## monoclinic Sr₂AuGaP (P2₁/m)
r2SCAN+rVV10 results
mean atoms-in-molecules (AIM) basin volume for Sr: 20.7 Å^3
mean atoms-in-molecules (AIM) basin volume for Au: 36.4 Å^3
mean atoms-in-molecules (AIM) basin volume for Ga: 17.2 Å^3
mean atoms-in-molecules (AIM) basin volume for P: 38.5 Å^3